Calculated properties

In experiments on unstrained Ti2AlC0.5N0.5 (alloy, hexagonal, P63/mmc), the density is 4.2 g/cm³ (polycrystal, experimental density). At the PBEsol level, trigonal Al2 C1 N1 Ti4 in P-3m1 ([1-100] axis strained uniaxially by -1%) shows an a-axis length of 2.983 Å, a c of 13.60 Å, a crystal density of 4.277 g/cc, a mean NN distance of 2.257 Å, a minimum first-shell coordination distance d_min of Ti of 2.062 Å and a maximum first-shell bond length around titanium of 2.081 Å.
According to PBEsol, monoclinic Co1 Ir1 Mn2 in C2/m (+2% (001) biaxial strain) (remark: not the ground state) has an a-axis length of 8.476 Å, a b of 2.612 Å, a c of 4.267 Å, a crystal density of 12.94 g/cc, a mean NN distance of 2.455 Å and a minimum first-shell coordination distance d_min of Mn of 2.408 Å.
At the r2SCAN level, orthorhombic Mo1 Ti1 in Cmmm shows an a-axis length of 3.180 Å, a b of 4.665 Å, a c of 4.264 Å, a crystal density of 7.550 g/cc, a mean NN distance of 2.660 Å and a shortest interatomic distance involving Mo of 2.660 Å.
At the PBE level, hexagonal Mo1 N2 Ti1 in P-6m2 (under an applied pressure of 3 GPa) shows an a-axis length of 2.859 Å, a c of 5.566 Å, a crystal density of 7.243 g/cc, a mean NN distance of 2.150 Å, a minimum first-shell coordination distance d_min of Mo of 2.141 Å and a maximum first-shell bond length around molybdenum of 2.141 Å.
At the PBEsol level, rhombohedral As1 Cl1 Cu1 In1 in R3m shows an a-axis length of 4.174 Å, a c of 19.61 Å, a crystal density of 4.862 g/cc and a mean NN distance of 2.418 Å.
According to PBEsol, tetragonal C1 N1 Nb1 Zr1 in P4/mmm has an a-axis length of 3.173 Å, a c of 4.542 Å, a crystal density of 7.630 g/cc and a mean NN distance of 2.244 Å.
At the PBE level, tetragonal Cl2 Cs1 Rb1 in P4/mmm shows an a-axis length of 4.103 Å, a c of 8.221 Å, a crystal density of 3.471 g/cc, a mean NN distance of 3.532 Å, a minimum first-shell coordination distance d_min of Cl of 3.508 Å and a maximum first-shell bond length around chlorine of 4.276 Å.
In experiments on unstrained MoN (hexagonal, N superlattice, P63mc), a = 5.725, c = 5.608 Å. In experiments on unstrained MoN (phase not stated), the density is 9180 kg/m³. According to PBEsol, δ-MoN in P6_3mc (-1% (0001) biaxial strain) has an a-axis length of 5.625 Å, a c of 5.665 Å, a crystal density of 9.412 g/cc, a mean NN distance of 2.130 Å, a minimum first-shell coordination distance d_min of N of 2.116 Å and a maximum first-shell bond length around nitrogen of 2.195 Å.
Experimentally, unstrained O2 Ti1 (rutile, P42/mnm) has a density of 4.2 g/cm³ (specific gravity). At the PBEsol level, trigonal O2 Ti1 in P3_121 (-1% (0001) biaxial strain) shows an a-axis length of 5.655 Å, a c of 6.356 Å, a crystal density of 2.260 g/cc, a mean NN distance of 1.806 Å, a minimum first-shell coordination distance d_min of O of 1.806 Å and a maximum first-shell bond length around oxygen of 1.806 Å.
According to PBE, rhombohedral Ga1 O4 Tl1 Zn1 in R3m ([11-20] axis strained uniaxially by -2%) has an a-axis length of 3.433 Å, a c of 26.45 Å, a crystal density of 7.555 g/cc, a mean NN distance of 2.022 Å, a minimum first-shell coordination distance d_min of Zn of 2.001 Å and a maximum first-shell bond length around zinc of 2.036 Å.
According to PBEsol, monoclinic Co1 Li2 Mn2 O8 in C2/m (remark: doubtful) has an a-axis length of 9.649 Å, a b of 5.596 Å, a c of 5.895 Å, a crystal density of 3.966 g/cc, a mean NN distance of 1.852 Å and a lattice parameter β (conventional cell) of 125.2 °.
According to PBEsol, monoclinic Ge1 N2 O1 Si1 in Cm (-2.4% (001) biaxial strain) has an a-axis length of 9.949 Å, a b of 2.913 Å, a c of 4.816 Å, a crystal density of 3.860 g/cc, a mean NN distance of 1.698 Å and a maximum first-shell bond length around germanium of 1.836 Å.
According to LDA, tetragonal Cl6 K1 Te1 Tl1 in I-4m2 has an a-axis length of 6.905 Å, a c of 9.760 Å, a crystal density of 4.167 g/cc and a mean NN distance of 2.725 Å.
At the PBEsol level, monoclinic Al1 Ga2 In1 O6 in Cm (+0.5% (001) biaxial strain) shows an a-axis length of 12.57 Å, a b of 3.128 Å, a c of 5.856 Å, a crystal density of 5.575 g/cc, a mean NN distance of 1.859 Å and a minimum first-shell coordination distance d_min of In of 2.092 Å.
According to PBE, hexagonal Co1 Fe2 Sn3 V3 in P-62c has an a-axis length of 7.050 Å and a c of 6.533 Å.
At the PBEsol level, rhombohedral Al1 Ga2 Gd1 O6 in R3 ([0001] axis strained uniaxially by -0.75%) shows an a-axis length of 5.150 Å, a c of 13.45 Å, a crystal density of 6.769 g/cc, a mean NN distance of 1.945 Å, a minimum first-shell coordination distance d_min of Gd of 2.199 Å and a maximum first-shell bond length around gadolinium of 2.479 Å.